Simulation summary

compound	space group	theory	remark	magnetization M [Bohr magnetons per atom]
BaLaZnOsO6	R3, No. 146	r²SCAN	-	0.00
WTe	P6_3/m, No. 176	r2SCAN+rVV10	-	0.00
LuHfCo6B4	P6/mmm, No. 191	r²SCAN	-	0.00
LiSnN	P6_3mc, No. 186	vdW-DF-cx	-	0.00
BaPbBr4	P321, No. 150	r2SCAN+rVV10	-	0.00
SrCdO2	Pmmm	HSE06	-	0.00
BaPt2Cd4	P4_2/mnm, No. 136	r²SCAN	-	0.00
Cs3YF6	R-3c, No. 167	r²SCAN	-	0.00
La5C2Te4	I4/m, No. 87	PBEsol	-	0.00
LiSbO3	Pnna	PBE	-	0.00
SrPb3Mn4O4(BO3)4	Pm, No. 6	r2SCAN+U	-	0.57
Be7Se2Br10	P1, No. 1	PBE	-	0.00
LuNi3Ge2	P6/mmm	PBE	-	0.00
NaMnFeF7	C2/c, No. 15	r2SCAN+U	-	0.00
Ca2Fe3O8	P-1, No. 2	r2SCAN+U	-	0.00
Fe8Co3Rh5	Pm-3m, No. 221	r²SCAN	-	2.28
Ca2ZnSi3	P6/mmm, No. 191	r²SCAN	-	0.00
MnCN2	R-3m	r²SCAN	-	0.00
MnCrMoO6	P4_2nm, No. 102	r2SCAN+U	-	0.78
B19 Ti2NiCu	Pmm2, No. 25	r²SCAN	the magnetic order is undecided	0.00
La2Ga2Br	R-3m, No. 166	PBE	-	0.00
Sc5Al2Si	Cmcm, No. 63	PBE	-	0.00
ε-Hf3N2	-	r²SCAN	-	0.00
GeBr	P-3m1, No. 164	r2SCAN+rVV10	-	0.00
CsAgBr2	P4/nmm, No. 129	r2SCAN+rVV10	-	0.00
LuIrGe	Pnma, No. 62	PBEsol	-	0.00
FeBrF2	C222_1, No. 20	r2SCAN+U	-	0.00
WFeB2	Pnma, No. 62	r²SCAN	-	0.00
Mn2OF2	Cc, No. 9	r²SCAN	-	0.00
K4CdZnS4	Pccm, No. 49	r2SCAN+rVV10	-	0.00
beta-zirconium nitride iodide	-	rev-vdW-DF2	-	0.00
Tl3SeF	R3c, No. 161	vdW-DF-cx	-	0.00